Calculated properties

crystal  symmetry  case  functional  remark  quadrupole coupling eQVzz/h of ⁹¹Zr [MHz]  net spin on the atom (in its Voronoi cell) [electrons]
monoclinic ZrO2  P21/c  Cl incorporated on the O sublattice complexed with N incorporated on the O sublattice, charge +1, spin 1/2, on the O site with 3 Zr at a mean 2.09 Å and the O site with 3 Zr at a mean 2.09 Å, about C1 symmetry, nucleus: Zr with 5 O at 2.05 to 2.19 Å, 1 N at 2.23 Å and 1 Cl at 2.45 Å, 2.23 Å from the atom with the most spin  r2SCAN on HSE06 geometries  this charge is never the stable one  -30.5  -0.012